Crystal  Symmetry  Functional  Result
C$_{15}$H$_{15}$AsMoO$_{3}$Si  No. 2  r2SCAN+rVV10  electron density of states mass 8.5 m_e; effective density of conduction states at 300 K 6.2e+20 per cm³; distance to the next conduction band 0.08 eV; hole mass 25 m_e; hole density of states mass 11 m_e; effective density of valence states at 300 K 9.7e+20 per cm³
GeHF5  Cc  r2SCAN+rVV10  electron density of states mass 0.80 m_e; effective density of conduction states at 300 K 1.8e+19 per cm³; distance to the next conduction band 1.79 eV; hole mass 16 m_e; hole density of states mass 16 m_e; effective density of valence states at 300 K 1.6e+21 per cm³
FrTe$_{2}$O$_{6}$  No. 166  r²SCAN  electron density of states mass 0.37 m_e; effective density of conduction states at 300 K 5.7e+18 per cm³; distance to the next conduction band 1.85 eV; hole mass 0.65 m_e; hole density of states mass 4.3 m_e; effective density of valence states at 300 K 2.2e+20 per cm³
RbIF$_{8}$  No. 129  r²SCAN  electron density of states mass 1.2 m_e; effective density of conduction states at 300 K 3.2e+19 per cm³; distance to the next conduction band 0.59 eV; hole density of states mass 29 m_e; effective density of valence states at 300 K 3.9e+21 per cm³; distance to the next valence band 0.00 eV